Cs2AgAuF6 (I4/mmm) by HSEsol → calculated band gap 2.00 eV
CaIn6Sn (P4/mmm), neutral In vacancy (site 2 of 2), 32-atom cell by DFT-r2SCAN → density of states within about 0.4 eV of the Fermi level 0.428 states/eV per atom
BaTlAs (P3m1), (112̄0) facet, 11.5 Å film by DFT (LDA) → electron affinity 3.23 eV
BaCa (P4/nmm), (1 1 0) facet, 9.9 Å film by PET-OMat-S (machine-learned potential) → surface energy 0.26 J/m²
Zr₂BN (Cmcm), (0 0 1) facet, 4.8 Å film by DFT-HSE06 → density of states within about 0.2 eV of the Fermi level 0.420 states/eV per atom
Ca₄Ag₂ZnGa (R3̄m) by r2SCAN+D3(BJ)+SOC (remark: doubtful: it includes the strain energy of another functional's geometry) → formation energy -0.32 eV per atom
Ti₂ZnAl (P4/mmm) by PET-OMat-S (machine-learned potential) → formation energy -0.31 eV per atom
SrLa2P2N6 (P-1), neutral P vacancy, 33-atom cell, from the pure elements by DFT-r2SCAN → formation energy 5.25 eV
ZnS (Cm), Si substituting for S (site 4 of 5), 1 in 20 by DFT (LDA) (remark: doubtful: it includes the strain energy of another functional's geometry) → substitution energy 4.41 eV
Ga₂Al₃Sb₅ (I4̄m2), (1 0 0) facet, 4.3 Å film by DFT-r2SCAN → ionization potential 5.26 eV
YLuNi2In4 (Amm2) by DFT-HSE06 → bulk modulus 88 GPa
Sr2Pt3Al4Ge (P-4m2), Sn substituting for Ge, 1 in 4 by LDA (VWN) → density of states within about 0.4 eV of the Fermi level 0.491 states/eV per atom